Computed values

formula & symmetry & theory & result \\
\hline
HgInAs$_2$ & I$\bar{4}$2d & GGA-PBE & volume per atom 29.4 Å3/atom \\
YNiGa$_2$ & Cmcm & r²SCAN & mass density 6.96 g/cm3; formation energy with respect to competing phases 14 meV per atom; cohesive energy 4.31 eV/atom; electronic density of states at the Fermi level N(E$_F$) 0.36 per eV per atom \\